BEEF-vdW on rescaled rev-vdW-DF2 geometries predicts that a layer of atomic O on the Al/Ni-terminated NiAl(110) surface (O coverage of 5.7 atoms/nm²) (remark: the same calculation in rev-vdW-DF2 missed its lab check on pure metals; metastable, as a structure with another adatom moved lies lower) has a mean adsorption energy per O atom (O taken from gaseous H2O minus H2, negative if exothermic) of -0.99 eV. r²SCAN+rVV10 on rescaled rev-vdW-DF2 geometries predicts that a layer of atomic O on the Ir(111) surface (O coverage of 10.3 atoms/nm²) (remark: the same calculation in rev-vdW-DF2 missed its lab check on pure metals) has a mean adsorption energy per O atom (O taken from gaseous H2O minus H2, negative if exothermic) of 0.86 eV. r²SCAN+rVV10 on rescaled rev-vdW-DF2 geometries gives a layer of atomic O on the Al-terminated θ-CuAl2(001) surface (O coverage of 9.6 atoms/nm²) (remark: the same calculation in rev-vdW-DF2 missed its lab check on pure metals; the layer reconstructs the surface, and other reconstructions may be lower) a mean adsorption energy per O atom (O taken from gaseous H2O minus H2, negative if exothermic) of -2.28 eV. rev-vdW-DF2 gives a layer of atomic O on the Si-terminated tetragonal WSi2(112) surface (O coverage of 4.8 atoms/nm²) (remark: this method missed its lab check on pure metals) a mean adsorption energy per O atom (O taken from gaseous H2O minus H2, negative if exothermic) of -1.15 eV. BEEF-vdW on rescaled rev-vdW-DF2 geometries gives a layer of atomic O on the Ru(0001) surface (5.2 O atoms/nm²) (remark: the same calculation in rev-vdW-DF2 missed its lab check on pure metals) a mean adsorption energy per O atom (O taken from gaseous H2O minus H2, negative if exothermic) of -0.24 eV. RPBE on rescaled rev-vdW-DF2 geometries predicts that a layer of atomic O on the Al-terminated Al3Ti(110) surface (O coverage of 10.0 atoms/nm²) (remark: the same calculation in rev-vdW-DF2 missed its lab check on pure metals; the layer reconstructs the surface, and other reconstructions may be lower; metastable, as a structure with one of the layer's atoms under the surface lies lower) has a mean adsorption energy per O atom (O taken from gaseous H2O minus H2, negative if exothermic) of -1.46 eV. rev-vdW-DF2 gives a layer of atomic O on the Si-terminated TaSi2(10-12) surface (O coverage of 4.9 atoms/nm²) (remark: this method missed its lab check on pure metals) a mean adsorption energy per O atom (O taken from gaseous H2O minus H2, negative if exothermic) of -1.49 eV. BEEF-vdW on rescaled rev-vdW-DF2 geometries predicts that a layer of atomic O on the Al-terminated Al3Ta(110) surface (10.0 O atoms/nm²) (remark: the same calculation in rev-vdW-DF2 missed its lab check on pure metals; metastable, as a structure with one of the layer's atoms under the surface lies lower) has a mean adsorption energy per O atom (O taken from gaseous H2O minus H2, negative if exothermic) of -1.52 eV. r²SCAN+rVV10 on rescaled rev-vdW-DF2 geometries predicts that a layer of atomic O on the Ni/Si-terminated NiSi(111) surface (axes b < a < c, 10.4 O atoms/nm²) (remark: the same calculation in rev-vdW-DF2 missed its lab check on pure metals; the layer reconstructs the surface, and other reconstructions may be lower) has a mean adsorption energy per O atom (O taken from gaseous H2O minus H2, negative if exothermic) of -1.37 eV. BEEF-vdW on rescaled rev-vdW-DF2 geometries gives a layer of atomic O on the Si-terminated IrSi(011) surface (axes b < a < c, 5.1 O atoms/nm²) (remark: the same calculation in rev-vdW-DF2 missed its lab check on pure metals; the layer reconstructs the surface, and other reconstructions may be lower; metastable, as a structure with a displaced host atom lies lower) a mean adsorption energy per O atom (O taken from gaseous H2O minus H2, negative if exothermic) of -0.11 eV. rev-vdW-DF2 gives a layer of atomic O on the Si-terminated C54-TiSi2(111) surface (axes a < b < c, 4.4 O atoms/nm²) (remark: this method missed its lab check on pure metals; the clean surface is partly reconstructed) a mean adsorption energy per O atom (O taken from gaseous H2O minus H2, negative if exothermic) of -1.32 eV. rev-vdW-DF2 gives a layer of atomic O on the Si-terminated NbSi2(10-12) surface (O coverage of 4.9 atoms/nm²) (remark: this method missed its lab check on pure metals) a mean adsorption energy per O atom (O taken from gaseous H2O minus H2, negative if exothermic) of -1.44 eV. r²SCAN+rVV10 on rescaled rev-vdW-DF2 geometries gives a layer of atomic O on the Ni-terminated δ-Ni2Si(100) surface (axes b < a < c, 5.7 O atoms/nm²) (remark: the same calculation in rev-vdW-DF2 missed its lab check on pure metals; the clean slab may be magnetic; metastable, as a structure with a displaced host atom lies lower) a mean adsorption energy per O atom (O taken from gaseous H2O minus H2, negative if exothermic) of -0.22 eV. r²SCAN+rVV10 on rescaled rev-vdW-DF2 geometries predicts that a layer of atomic O on the Al/Ir-terminated IrAl(110) surface (O coverage of 5.9 atoms/nm²) (remark: the same calculation in rev-vdW-DF2 missed its lab check on pure metals) has a mean adsorption energy per O atom (O taken from gaseous H2O minus H2, negative if exothermic) of -0.65 eV. RPBE on rescaled rev-vdW-DF2 geometries predicts that a layer of atomic O on the Si-terminated tetragonal MoSi2(112) surface (4.8 O atoms/nm²) (remark: the same calculation in rev-vdW-DF2 missed its lab check on pure metals) has a mean adsorption energy per O atom (O taken from gaseous H2O minus H2, negative if exothermic) of -0.69 eV.